Computed values

- CaGeO3 wollastonite (P-1), Cd substituting for Ge (site 2 of 3), 1 in 6: r²SCAN net spin moment of the cell 2 μB
- Tl5Cl3Br2 (C2/m), Cl-site O (O_Cl) (6-fold site), with 16.7% oxygen: r²SCAN net spin moment of the cell 1 μB, largest spin moment on one atom 0.488 μB
- SiSe2 (P2_1/c), Si-site Ag (Ag_Si) (site 1 of 2), with 6.25% silver: PBEsol+D3 net spin moment of the cell 0.968 μB, largest spin moment on one atom 0.245 μB
- Ga4Te2SeS, neutral Ga monovacancy (V_Ga) (site 5 of 8) in a sheet, 32 atoms per supercell: PBEsol+D3 net spin moment of the cell 1 μB, largest spin moment on one atom 0.388 μB
- α-NiMoO4 (C2/m), Ni-site Si (Si_Ni) (site 2 of 2), 1/4 substitution: AM05 net spin moment of the cell 4 μB, largest spin moment on one atom 1.272 μB
- Cs2SrMgBi2 intermetallic (P-4m2), Mg-site Ag (Ag_Mg), 1/4 substitution: r2SCAN+D4 net spin moment of the cell 1 μB, largest spin moment on one atom 0.121 μB
- rhombohedral LiNbO3 (R3c), Li-site Si (Si_Li), with 12.5% silicon: MS-B86bl net spin moment of the cell 3 μB, largest spin moment on one atom 0.402 μB
- RbSbS2 (P-1), Pb substituting for Sb (site 2 of 2), 12.5% Pb: HLE17 net spin moment of the cell 1.018 μB, largest spin moment on one atom 0.195 μB
- GaSF (Pnnm), S-site Sb (Sb_S), 1/8 substitution: r²SCAN net spin moment of the cell 1 μB, largest spin moment on one atom 0.345 μB
- BaBiO3 (barium bismuth oxide) (R3), neutral Bi monovacancy (V_Bi) (site 1 of 2), 30 atoms per supercell: r²SCAN (remark: doubtful: the moment doesn't fit the electron count, so bands are partly filled on this k-mesh) net spin moment of the cell 1.869 μB, largest spin moment on one atom 0.569 μB
- LiMgN (F-43m), Pb substituting for Li, 1 in 16: MS2 (remark: doubtful: the moment doesn't fit the electron count, so bands are partly filled on this k-mesh) net spin moment of the cell 0.778 μB, largest spin moment on one atom 0.067 μB
- hexagonal La2O2S, S-site As (As_S), 16.7% As doping, +3% biaxial strain in the (0001) plane: MS2 net spin moment of the cell 1 μB, largest spin moment on one atom 0.329 μB
- Hf2Zr2S7Se (P3m1), neutral S monovacancy (V_S) (site 6 of 7), 48 atoms per supercell: r2SCAN+rVV10 (remark: doubtful: the moment doesn't fit the electron count, so bands are partly filled on this k-mesh) net spin moment of the cell 1.778 μB, largest spin moment on one atom 0.221 μB
- NaAlSe2 (sodium aluminum selenide) (C2/c), Se-site I (I_Se), 1/16 substitution: revTPSS (remark: doubtful) net spin moment of the cell 0.081 μB, largest spin moment on one atom 0.017 μB
- A15 Mo3Ge (Pm-3n), Mo-site Co (Co_Mo), 1/24 substitution: r2SCAN+rVV10 (remark: doubtful) net spin moment of the cell 2.307 μB
- Ca2Rh3AgO8 (calcium rhodium silver oxide) (R3m), neutral Ca monovacancy (V_Ca) (6-fold site), 56 atoms per supercell: r2SCAN+D3(BJ)-ATM net spin moment of the cell 2 μB, largest spin moment on one atom 0.403 μB
- GaAlTeS (P3m1), Te-site Sb (Sb_Te), 1/9 substitution: r2SCAN+rVV10 (remark: doubtful: the moment doesn't fit the electron count, so bands are partly filled on this k-mesh) net spin moment of the cell 0.556 μB, largest spin moment on one atom 0.089 μB
- K3BAs2 (C2/c), S substituting for As, 1 in 8: r²SCAN net spin moment of the cell 1 μB, largest spin moment on one atom 0.221 μB
- chalcopyrite MgSiAs2 (I-42d), Re substituting for Mg, 1 in 16: r²SCAN net spin moment of the cell 1 μB, largest spin moment on one atom 0.455 μB
- Zn2GeSiN4 (I-4), Ge-site Bi (Bi_Ge), 1/4 substitution: PBEsol (remark: doubtful: the moment doesn't fit the electron count, so bands are partly filled on this k-mesh) net spin moment of the cell 0.777 μB, largest spin moment on one atom 0.118 μB
- K3Ir2O6 (potassium iridium oxide) (R-3), neutral Ir monovacancy (V_Ir) (site 2 of 3), 44 atoms per supercell: TM (remark: doubtful: the run may have ended in a false, metastable or unconverged electronic or spin state) net spin moment of the cell 8.919 μB
- Cd7HgS2Se6 (P3m1), neutral Cd monovacancy (V_Cd) (site 2 of 3), 32 atoms per supercell: GAM (remark: doubtful: the moment doesn't fit the electron count, so bands are partly filled on this k-mesh) net spin moment of the cell 0.756 μB, largest spin moment on one atom 0.092 μB
- ZnGa2Se4 (zinc gallium selenide) (P-42m), Se-site Bi (Bi_Se), 1/16 substitution: r2SCAN+rVV10 net spin moment of the cell 1 μB, largest spin moment on one atom 0.276 μB
- AgAlGeSe4 (I-4), neutral Ag-on-Ge antisite (Ag_Ge), 35 atoms per supercell: r2SCAN+D3(BJ)-ATM net spin moment of the cell 1.03 μB, largest spin moment on one atom 0.113 μB
- Al2PAs (R3), Al-site Ge (Ge_Al) (site 3 of 4), 1/16 substitution: HISS net spin moment of the cell 1 μB, largest spin moment on one atom 0.114 μB
- InVO4-V, In-site Zn (Zn_In), 1/4 substitution: r²SCAN net spin moment of the cell 1 μB, largest spin moment on one atom 0.155 μB
- antiferroelectric NaCN (Pmmn), N-site O (O_N), 1/16 substitution: AM05 net spin moment of the cell 1 μB, largest spin moment on one atom 0.288 μB
- V2Ni9Ga intermetallic (P4/mmm), Ga-site Hg (Hg_Ga), 1/4 substitution: r²SCAN (remark: doubtful) net spin moment of the cell 2.482 μB
- Mo4S5Se2Te (P3m1), Cl substituting for S (site 3 of 5), 1 in 15: LDA (remark: doubtful: the moment doesn't fit the electron count, so bands are partly filled on this k-mesh) net spin moment of the cell 0.681 μB, largest spin moment on one atom 0.183 μB
- MnPd9Au2 (P4/mmm), Ag substituting for Au, 1 in 4: LDA (remark: doubtful) net spin moment of the cell 9.818 μB
- CsTaP2O8 (C2/m), O-site Cl (Cl_O) (site 2 of 3), 1/24 substitution: TASK net spin moment of the cell 1 μB, largest spin moment on one atom 0.372 μB
- RbAgC2 (rubidium silver carbide) (P4/mmm), C-site As (As_C), 1/16 substitution: LDA net spin moment of the cell 1 μB, largest spin moment on one atom 0.179 μB